A two-dimensional crystal of chromium thiochloride (two layers, turned 180°, Cl over Cr) was studied in DFT-LDA (remark: doubtful), where its ionisation energy equals 6.33 eV. Within DFT-LDA, a sheet of MgSnSi2O6 (two layers, parallel, Sn over Si) (remark: doubtful) is found to have an ionisation energy of 4.09 eV. A two-dimensional crystal of nickel(IV) oxide (two layers, turned 180°, O over O) was studied in r²SCAN+D3(BJ), where its ionisation energy equals 8.63 eV. Within rev-vdW-DF2, a two-dimensional crystal of Ga2 Se1 Te1 (two layers, turned 180°, Se over a hollow) (remark: doubtful) is found to have an ionisation energy of 5.02 eV. Within MS0, a two-dimensional crystal of Bi2 Po2 S1 (two layers, parallel, Po over S) is found to have an ionisation energy of 4.76 eV. Within mTASK, a two-dimensional crystal of Se1 Te2 (two layers, parallel, Te over Se) (remark: doubtful) is found to have an ionisation energy of 5.63 eV. Within DFT-LDA, a sheet of GaTeSiAs (two layers, turned 180°, Te over Si) (remark: doubtful) is found to have an ionisation energy of 5.33 eV. Within r2SCAN meta-GGA, a two-dimensional crystal of S1 Te1 W1 (remark: doubtful) is found to have an ionisation energy of 4.42 eV. Within HSE06@PBE, a sheet of Ag2BrI (two layers, parallel, I over a hollow) (remark: doubtful) is found to have an ionisation energy of 6.78 eV. Within HSE12, a sheet of LaFI2 (two layers, parallel, I over La) is found to have an ionisation energy of 7.37 eV. Within HSEsol, a sheet of GaSe (two layers, turned 180°, Se over Se) is found to have an ionisation energy of 6.10 eV. A two-dimensional crystal of silicon monophosphide was studied in rVV10, where its ionisation energy equals 6.10 eV. A sheet of Sb2S2Te (two layers, parallel, S over Te) was studied in rev-vdW-DF2, where its ionisation energy equals 5.90 eV. A two-dimensional crystal of lutetium oxide bromide (two layers, parallel, Br over O) was studied in r²SCAN+D4, where its ionisation energy equals 7.43 eV. Within HSE06 hybrid DFT, a two-dimensional crystal of Ga2 Mn2 Se5 (two layers, parallel, Se over Ga) is found to have an ionisation energy of 4.53 eV. A two-dimensional crystal of cadmium dibromide (two layers, parallel, Br over Br) was studied in PBEsol+D3, where its ionisation energy equals 7.32 eV.